DFT results

bare α-Al2O3(0001), band of the C-H stretch of CH3 bonded to N (the 2nd highest in wavenumber of 3 such; 2 modes per cell) at the reacting site after the step SiMe3(NMe2) → SiMe3* + NMe2*, 1.4 nm² cell
functional: rev-vdW-DF2
remark: the product may have lower forms
bond length averaged over the stretching bonds: 1.113 Å

Mo_i in Si-rich a-SiN:H with 13 at.% H, charge state +3, averaged over the lowest-energy site in each cell
functional: r²SCAN
remark: this method missed its lab check; the glass is a bond-switching model; charge or spin leaves the guest in some cells; an electronic state is unsure
nearest-neighbor distance of Mo: 1.79 Å

hafnon (HfSiO4), substitutional molybdenum on the hafnium site (Mo_Hf)
functional: r²SCAN
remark: the spin is unsure
unpaired electron number in the q = +2 state: 0.0
unpaired electron number in the q = +1 state: 1
unpaired electron number in the q = 0 state: 2
unpaired electron number in the q = -1 state: 3
unpaired electron number in the q = -4 state: 2
on-site magnetic moment of Mo in the +1 charge state, integrated over the PAW sphere: 0.87 μB

tetragonal Hf0.5Zr0.5O2 in P42/nmc with Mg at 3.12% of the cation sites, compensating O vacancies at 1.56% and non-compensating O vacancies at 3.12% of the O sites, σ = 0, single SQS configuration, Zr16Hf15MgO61
functional: r²SCAN+rVV10
remark: the tetragonal cell is distorted, and is tetragonal only on average
unit-cell volume per cation site: 33.18 Å3

gas-phase silylation Ir(Me-amd)(CO)2 + SiH4 → Ir(SiH3)(CO)2 + HMe-amd, HMe-amd: N,N'-dimethylacetamidine, Me-amd: N,N'-dimethylacetamidinate
functional: PBE0-D3(BJ)//ωB97X-D3(BJ)
remark: not checked against measurements
ΔH_rxn at 298 K: 109.5 kJ mol⁻¹

Fe on Nb(110) in pseudomorphic registry, 1 ML film
functional: r²SCAN+rVV10
E_vac − E_F: 3.97 eV
nearest-neighbour distance between first-layer atoms and substrate Nb atoms: 2.54 Å
QTAIM (Bader) charge per atom of the first layer: -0.25 e
top-layer spin magnetic moment per atom (Hirshfeld, absolute value): 2.80 μB
d-band center of the top layer relative to the Fermi level: -1.10 eV

YB12 [Fm-3m], r2SCAN structure
functional: HSE
average carrier speed at the Fermi level: 12.1 ×10⁵ m/s

rutile TiO2 [P42/mnm], substitutional antimony on the titanium site (Sb_Ti)
functional: r²SCAN
closest antimony–oxygen distance, charge state +1: 1.97 Å
distance of the Sb atom from the lattice site, charge +1: 0.00 Å
closest antimony–oxygen distance, charge state 0: 1.96 Å
distance of the Sb atom from the lattice site, charge 0: 0.00 Å

MoCp(CO)(NO) adsorbed on Mo(321)
functional: RPBE//rev-vdW-DF2
remark: the same calculation in rev-vdW-DF2 missed its lab check; some starts fell apart, so it may be short-lived
ΔE_f (vs. Mo(s), CH4(g), H2O(g), NH3(g), H2(g)): 7.76 eV

free-standing (011) slab of polar orthorhombic (Pca21) ZrO2 with 8 cation layers, polar c axis, 1×2 supercell, 1 F⁻ adsorbed on the positive surface and as many O replaced by F on the negative surface per 76 Å² cell
functional: r²SCAN+rVV10
remark: not checked against measurements; it may have no barrier to the lower form; only metastable
average bond length in cation layer 1 from the positive polar surface: 2.112 Å
average bond length in cation layer 2 from the positive polar surface: 2.147 Å
average bond length in cation layer 3 from the positive polar surface: 2.154 Å
average bond length in cation layer 4 from the positive polar surface: 2.136 Å
average bond length in cation layer 5 from the positive polar surface: 2.133 Å
average bond length in cation layer 6 from the positive polar surface: 2.136 Å

the gas-phase protolysis MoOF4 + HCOOH → MoO(HCOO)F3 + HF
functional: ωB97X-D3(BJ)
d(Mo–O) of the new bond in the first product: 2.01 Å
Mayer bond order between the newly bonded Mo and O atoms in the first product: 1.06
Hirshfeld partial charge on the Mo atom of the first product: 1.08 e
distance between the newly bonded H and F atoms in the second product: 0.93 Å
MBO(H–F) for the new bond in the second product: 0.97

an O vacancy with added 2 F near the interface of amorphous HfO2 on amorphous In2O3, 2.4 Å into the amorphous In2O3 from interface 1
functional: r²SCAN
remark: one site in one model; a lower structure may be missing; not checked against measurements
−ΔE for the capture of 2 free F atoms, E_F at the VBM of a-In2O3: 6.24 eV
total energy gain from adding 2 free F atoms, with the Fermi level in the middle of the gap of amorphous In2O3: 7.37 eV
total detachment energy of 2 F to free atoms, Fermi level at the conduction band edge of amorphous In2O3: 8.49 eV

second transition state in the aqueous cleavage of the Ga-O bond of Ga(OH)2(H2O)-OGa(OH)2(H2O) (a cluster model of Ga2O3) by HF2⁻ with NH4⁺, 3 further explicit waters, etchant at 1 mol/L, its parts already together, a path on which the metal first binds the new group; at this point: Ga-F forms
functional: ωB97M-V/SMD//B3LYP-D4
Ga-O Wiberg bond order (bond to the leaving group): 0.53
IAO partial charge of the central Ga: 1.41 e
IAO charge on the leaving O: -0.83 e
Ga-F WBO (bond being formed): 0.11

SiO2 on Si(001), O atom (bonded to 2 Si at 1.63 Å with an angle of 163°; 3.3 Å from the defect's centre; 2.2 Å into the amorphous SiO2 from the interface) at a Si dangling bond (backed by three Si) with added F (charge 0; at the interface) in a stack
functional: HSE06 ΔSCF
remark: atoms' shifts narrowly missed their lab check; one small model of the interface
O 1s CLS vs. the same atom with the defect absent: -0.11 eV

oxygen vacancy in amorphous In–Zn–O (In:Zn = 2:1), 168-atom cell, configuration 2
functional: DD-PBE0 + transition-state theory with r²SCAN prefactors
remark: a learned potential made the glass; not checked against measurements
lg(D / cm² s⁻¹) at 100 °C for q = +2: -15.1
lg(D / cm² s⁻¹) at 200 °C for q = +2: -12.1
lg(D / cm² s⁻¹) at 300 °C for q = +2: -10.2
lg(D / cm² s⁻¹) at 400 °C for q = +2: -9.0

InGaZnO4 [P2/m], zinc–hydrogen defect pair (Zn_Ga–H_i), Ga and Zn ordered in rows, charge +1, spin 1/2, about C1 symmetry, nucleus: O with 1 Ga at 1.94 Å and 2 Zn at 2.05 to 2.06 Å, with the most spin
functional: r²SCAN on HSE06 geometries
remark: in a test radical the isotropic part was over 25% off the all-electron value
isotropic ¹⁷O hyperfine constant A_iso: -61.2 MHz
¹⁷O anisotropic HFCC A_aniso (A∥ = A_iso + 2A_aniso): -72.9 MHz

elementary step TaF2* + * → TaF* + F* on TaSi2(10-12) with Si termination
functional: optB88-vdW//rev-vdW-DF2
remark: this method puts whole depositions too far uphill
surface reaction energy ΔE, each adsorbate in its own cell: -0.11 eV

a 4-atom W cluster on bare wurtzite ZnO(10-10), unreacted with the surface
functional: GGA-PBEsol
remark: the same calculation in r2SCAN+rVV10 missed its lab check; rests on an intact structure that is metastable against reacting with the surface
energy of the heaped or upright form less the flat-lying form: -0.35 eV

pair of neutral Ne and Ir atoms in vacuum, spin-polarized (unrestricted), lowest state found
functional: scalar-relativistic MP2
remark: unlike r2SCAN's
twice the total spin projection (2S_z) at 1.8 Å: 3

gaseous RhI3, name: rhodium triiodide
functional: ωB97M-V//ωB97X-D3(BJ)
remark: a ground state's spin is unsure
S–T gap E_triplet − E_singlet (without ZPVE): 0.36 eV

rutile GeO2, germanium vacancy (V_Ge), charge -1, spin 1/2, about Cs symmetry, nucleus: Ge with 6 O at 1.73 to 2.03 Å, 2.86 Å from the atom with the most spin
functional: DD-PBE0 on HSE06 geometries
remark: the state is in doubt; the isotropic part lacks core polarization
a_iso(⁷³Ge): 3.49 MHz
b(⁷³Ge) (hyperfine tensor with A∥ = a + 2b): 0.13 MHz

a-Ga-Zn-O (cation ratio Ga:Zn = 5:1), Ga atom (bonded to 5 O; 1.96 Å from the defect) at an O vacancy (charge +2; the missing O was bonded to 2 Ga and 1 Zn; nearest metals Ga at 2.0 Å, Zn at 2.4 Å, Ga at 2.9 Å, Ga at 3.0 Å and Ga at 3.1 Å)
functional: r²SCAN
remark: such values missed their lab check; a learned potential made the glass; includes a lasting rearrangement of the glass
gallium-71 quadrupolar coupling C_Q: -14.0 MHz
asymmetry parameter η of the electric field gradient tensor: 0.79

solid Sc(hfac)3, hypothetical P-3 molecular crystal with 6 formula units in the primitive cell, packing taken from the Mo analog
functional: r²SCAN-D4//rev-vdW-DF2
remark: the same calculation in rev-vdW-DF2 missed its lab check on differences between like compounds
energy of sublimation in the static-lattice approximation: 130.8 kJ mol⁻¹
molar enthalpy of sublimation at T = 298 K: 125.2 kJ mol⁻¹
van der Waals (D4) contribution to the static-lattice sublimation energy: 80.4 kJ mol⁻¹

a-SiO2 (4.1 OH/nm²), (2,4-dimethylpentadienyl)(ethylcyclopentadienyl)ruthenium adsorbed on a full inhibitor layer of butylphosphonic acid (bound by BuPO3H2 + OH* → PC4H10O3* + H2O; 3.4 per nm²), 1.45 nm² supercell
functional: transition-state theory on HSE06-D3(BJ)//r²SCAN+rVV10
remark: not checked against measurements; one patch of a glass that a learned potential made; the slab has a lower form; with estimated vibrations
k_B T² d ln k_des/dT for molecular desorption at 250 °C: 0.63 eV
log10 of the molecular desorption rate constant in s⁻¹ at 150 °C: 11.3
log10 of the molecular desorption rate constant in s⁻¹ at 250 °C: 12.8

polar orthorhombic HfO2 (space group 29) with cation-site Sc at 12.5% and compensating O vacancies on 3.12% of the O sublattice, (001)-oriented film, ε = +2% (biaxial), one Hf28Sc4O62 special quasirandom structure, monodomain, x1 along the long cell axis, x3 along P referenced to fluorite
functional: GGA-PBEsol
remark: not checked against measurements
piezoelectric charge constant d33,f of a clamped film, perpendicular to the film plane: -4.01 pm/V

ZnEt2 adsorbed on Ge(100)-(2×1), with one Cl on each dimer atom, intact molecule, surface coverage 0.78 nm^-2
functional: RPBE-D3//r²SCAN+rVV10
remark: not checked against measurements; at best metastable, as a reacted form is lower in r2SCAN+rVV10
energy of adsorption, negative when adsorption is favorable: -0.31 eV

reaction CF3CO(g) → CF2CO(g) + F(g), parent molecule: trifluoroacetyl radical
functional: ωB97M-V//ωB97X-D3(BJ)
remark: not checked against measurements
bond cleavage energy at 0 K: 3.83 eV

gaseous W(CO)5(NCMe), name: (acetonitrile)pentacarbonyltungsten
functional: ωB97X-D3(BJ)
shortest center-to-ligand W-C distance: 1.995 Å
maximum centre-to-ligand W–C distance: 2.059 Å
W–N interatomic distance: 2.199 Å
smallest C–W–C valence angle: 89 degrees
largest angle subtended at W by two C atoms: 179 degrees
smallest C–W–N bond angle: 90 degrees

gaseous diethyl sulfide (Et2S), C atom (bonded to 3 H and C; one of 2 alike), in the isolated-molecule limit
functional: PBEsol ΔSCF on r²SCAN+rVV10 geometries
C 1s BE (vs. E_vac, one-point calibration to experiment): 290.70 eV
C 1s BE shift from C with 4 bonded H neighbors in CH4 vapor: -0.14 eV

gas-phase dissociative electron attachment e⁻ + Ge(OH)(OtBu) → Ge(OH)⁻ + OtBu
functional: ωB97M-V//ωB97X-D3(BJ)
remark: not checked against measurements
thermodynamic threshold (T = 0 K): 3.48 eV

NiAl [Pm-3m], randomly located aluminum vacancy defects (V_Al), Al-site fraction 12%, overall site fraction 6.1/100
functional: GGA-PBEsol
shortest Al–Al distance: 2.73 Å
d_min(Al–Ni): 2.36 Å
shortest Ni–Ni distance: 2.45 Å

a-Ga-Zn-O (cation ratio Ga:Zn = 1:5), O atom (bonded to 1 Ga and 2 Zn; 3.09 Å from the defect) at an O vacancy (charge +2; the missing O was bonded to 1 Ga and 2 Zn; nearest metals Zn at 2.3 Å, Zn at 2.6 Å, Zn at 2.7 Å, Zn at 2.7 Å and Ga at 3.1 Å)
functional: HSE06 on r²SCAN geometries
remark: such values missed their lab check; a learned potential made the glass; includes a lasting rearrangement of the glass; the sign means little, as η is near 1
¹⁷O quadrupolar coupling constant C_Q: -3.80 MHz